First-principles data

Q: What does r2SCAN give for Zr4Os8Si3B [Pm-3m, No. 221]?
A: The G is 76 GPa and the Young's modulus (Y) is 208 GPa.